compound; system; functional; remark; result
O₂ molecule at an interstitial site in amorphous InGaZnO with an In:Ga:Zn ratio of 1:1:2; E_F = E_CBM, with respect to O₂(g), site bordering a void, geometry at charge 0: spin-triplet O₂, both O atoms without metal bonds; HSE06 (relaxed in HSE06); "a learned potential made the glass; not checked against measurements, and a related check on crystals missed; without dispersion; one site in one model"; "formation energy (charge 0) 1.32 eV; formation energy (charge -1) 0.93 eV; formation energy (charge -2) 0.55 eV"
TiI adsorbed on C49 TiSi₂(021) with Si termination (a < c < b setting); -; optB88-vdW//rev-vdW-DF2; the same calculation in rev-vdW-DF2 missed its lab check; formation energy (against Ti(s), HI(g) and H2(g)) -2.70 eV
CH2 adsorbed on Si-terminated tetragonal MoSi2(112); -; rev-vdW-DF2; this method missed its lab check; formation energy (against CH4(g) and H2(g)) 0.59 eV
N_O in a-InGaZnO₄ (cooling rate 270 K/ps); in place of O that was bonded to Zn at 2.00 and 2.00 Å, In at 2.09 Å and Ga at 2.26 Å, Fermi energy at the conduction band edge, with respect to ½N₂ and ½O₂; DFT-r2SCAN; "a learned potential made the glass; not checked against measurements, and a related check on crystals missed; one site in one model; includes a lasting rearrangement of the glass"; formation energy (charge +1) 4.66 eV
BN(ads) on Ru(0001); -; r2SCAN+rVV10//rev-vdW-DF2; the same calculation in rev-vdW-DF2 missed its lab check; formation energy (against BH3(g), NH3(g) and H2(g)) -1.20 eV
BO(ads) on Rh(111); -; rev-vdW-DF2; this method missed its lab check; formation energy (against BH3(g), H2O(g) and H2(g)) -2.12 eV
NH2 adsorbed on Mo(110) precovered with 6.2 Br per nm²; 1.12 nm² cell; r2SCAN+rVV10//rev-vdW-DF2; the same calculation in rev-vdW-DF2 missed its lab check on clean surfaces; "formation energy (against NH3(g) and H2(g)) -1.12 eV; change in adsorption energy from the clean surface (positive if weaker) 0.18 eV"
atomic B adsorbed on Si-terminated CoSi2(111); -; RPBE//rev-vdW-DF2; the same calculation in rev-vdW-DF2 missed its lab check; formation energy (against BH3(g) and H2(g)) -0.16 eV
CH₃C(CH₃)NC(CH₃)N adsorbed on the Co/Si-terminated CoSi(100) surface; -; optB88-vdW//rev-vdW-DF2; the same calculation in rev-vdW-DF2 missed its lab check; formation energy (against CH4(g), NH3(g) and H2(g)) 4.05 eV
Ir(CH₂CHCH₂)₂(CH₂CCH₂)(ads) on Ir(211); -; optB88-vdW//rev-vdW-DF2; the same calculation in rev-vdW-DF2 missed its lab check; formation energy (against Ir(s), CH4(g) and H2(g)) 5.27 eV
BN adsorbed on Al-terminated γ-TiAl(110); -; rev-vdW-DF2; this method missed its lab check; formation energy (against BH3(g), NH3(g) and H2(g)) -1.50 eV
SiF adsorbed on the Si-terminated Mo₅Si₃(110) surface; -; rev-vdW-DF2; this method missed its lab check; formation energy (against HF(g), SiH4(g) and H2(g)) -1.66 eV